compound; case; functional; remark; result
SiF2CH3(a) → SiFCH3(a) + F(a) on the Si-terminated (112) face of the tetragonal polymorph of MoSi2; -; RPBE//rev-vdW-DF2; no saddle was found on the path; energy of the proposed path's top above the adsorbed reactant 0.66 eV
an O vacancy with 2 N in place of 2 O beside it near the interface of amorphous Al2O3 on amorphous InGa3Zn2O8; 0.7 Å into the amorphous Al2O3 from interface 1; HSE06; "one site in one model; this method missed its lab check"; isotropic N-14 hyperfine coupling of the atom with the most spin (charge state +3) 25.9 MHz
single gas-phase pair of neutral He and Pt atoms; spin treatment: unrestricted, state: lowest found; scalar-relativistic r2SCAN; -; "expectation value of S² (1.4 Å apart) 0.00; expectation value of S² (1.5 Å apart) 0.00; expectation value of S² (1.6 Å apart) 0.00; expectation value of S² (1.8 Å apart) 2.00; expectation value of S² (2 Å apart) 2.00; expectation value of S² (2.2 Å apart) 2.00"
amorphous In-Ga-Zn-O (In:Ga:Zn = 1:3:2); "O atom (bonded to 1 In and 2 Ga; 3.24 Å from the defect) at an O vacancy (charge +2; the missing O was bonded to 2 In and 2 Zn; nearest metals In at 2.0 Å, In at 2.2 Å, Zn at 2.7 Å, Zn at 3.2 Å and Zn at 3.7 Å)"; HSE06 on r2SCAN geometries; "such values missed their lab check; a learned potential made the glass"; quadrupole coupling C_Q of ¹⁷O 4.90 MHz
OH-terminated amorphous InGaZnO4 (6.9 OH nm⁻²); C atom (bonded to 2 H and C, and to Ga of the surface) of intact adsorbed C2H4, surface coverage 0.86 nm⁻²; PBEsol ΔSCF on r2SCAN+rVV10 geometries; "not checked against measurements; one small patch, and a learned potential made the glass; the surface is metastable, as it has a lower form; a bond of the surface opens"; core-level C 1s binding-energy shift (relative to C bonded to 2 H and C in gaseous C2H4) -2.19 eV
electron-attachment-induced cleavage of vapor-phase SnH2F2 into neutral SnHF2 and the atomic hydrogen anion; -; CCSD(T)//ωB97X-D3(BJ); not checked against measurements; thermochemical threshold energy at 0 K 2.42 eV
h-BN on monolayer WSe2; mean line of the regular Se atoms inside the monolayer WSe2 in a stack; r2SCAN ΔSCF on HSE06+D3(BJ) geometries; one small model of the interface; difference of the Se 3d binding energy from that of gaseous H2Se (the solid's counted from the valence band maximum of monolayer WSe2, and the gas's from the vacuum level) -8.32 eV
reaction Si2* → 2 Si* on Ni/Si-terminated NiSi(111); -; harmonic transition-state theory on RPBE//rev-vdW-DF2; "an adsorbate's atoms are at most weakly bonded to each other; the barrier may be far too high, as the path may not begin at the reactant's lowest pose"; "log10 of the forward rate constant in s⁻¹ (200 °C) 5.2; log10 of the forward rate constant in s⁻¹ (300 °C) 6.5; log10 of the forward rate constant in s⁻¹ (400 °C) 7.4"
amorphous In-Zn oxide (In:Zn = 1:2); O atom (bonded to 1 In and 2 Zn at 1.90 to 2.03 Å), defect-free, quenched sample 2; LAK on r2SCAN geometries; "such values missed their lab check; a learned potential made the glass"; quadrupole coupling C_Q of ¹⁷O 3.79 MHz
amorphous TiO2 with 4.1 OH per nm²; "reaction [C6H5N]H* + Ru(EtCp)2 → [C6H5N]Ru(EtCp)* + EtCpH (Ru(EtCp)2 = bis(ethylcyclopentadienyl)ruthenium) at a full inhibitor layer of aniline (bound by aniline + OH* → C6H6N* + H2O; 2.7 per nm²), less one molecule per cell,, 1.46 nm² cell, gas at 10 Pa"; transition-state theory on rev-vdW-DF2//r2SCAN+rVV10; "not checked against measurements; an unconfirmed saddle; one patch of a glass that a learned potential made; the separated products may be too high; with estimated vibrations"; "log10 of the net rate per site in s⁻¹, ignoring competing reactions (150 °C) -15.4; log10 of the net rate per site in s⁻¹, ignoring competing reactions (250 °C) -12.6; log10 of the net rate per site in s⁻¹, ignoring competing reactions (350 °C) -10.6"
decomposition of CH3OH* to CH2OH* + H* on the (10-15) surface of ruthenium precovered with ethylbenzene at 1.8 molecules per square nanometer; 1.69 nm² cell, PhEt: ethylbenzene; harmonic transition-state theory on r2SCAN+rVV10//rev-vdW-DF2; "the same calculation in rev-vdW-DF2 missed its lab check on clean surfaces' barriers; any barrier to entering the layer is left out"; log10 of the reaction probability per collision from the gas (300 °C, if the layer doesn't block it) -0.5
polar orthorhombic (Pca21) HfO2 with Ce on 6.25% of the cation sites; (001) film at +3% biaxial strain, one quasi-random Hf30Ce2O64 cell, single domain, axis 1 the long one and 3 along the polarization as counted from fluorite; r²SCAN; not checked against measurements; "elastic constant C44 82 GPa; elastic constant C55 23 GPa; elastic constant C66 78 GPa"
free-standing HfO2 slab (parent phase: monoclinic P21/c, orientation: (100), cation layers: 2); zero adsorbate coverage; r2SCAN+rVV10; not checked against measurements; mean cation Bader charge in cation layer 1 (counted from the surface, mean of both faces) 2.55 e
the gas-phase dissociative electron attachment e⁻ + IrO(OH) → Ir(OH) + O⁻; -; B2GP-PLYP-D3(BJ)//ωB97X-D3(BJ); "not checked against measurements; includes a large, rough spin-orbit shift"; thermochemical threshold energy at 0 K 4.78 eV
bare monoclinic WO3(001); ordered monolayer of the thiol C8H18S (R-SH → RS* + H*, R = octyl, H* on a surface anion); r2SCAN+rVV10 on rev-vdW-DF2 geometries; "not checked against measurements; a small difference, which magnifies errors; at one density or more, protons moved, so the layer isn't quite the equation's product"; reaction energy per added molecule (on going from 1.84 to 3.69 per nm², negative if favourable) -1.6 eV
clean (110) surface of GaAs; "surface As atom (bonded to 3 Ga; level with the surface's top heavy atom; one of 6 alike)"; r2SCAN ΔSCF on r2SCAN+rVV10 geometries; its calibration, in a metal, may not carry over; core-level As 3d5/2 binding energy (from the vacuum level, calibrated to one measured line) 45.49 eV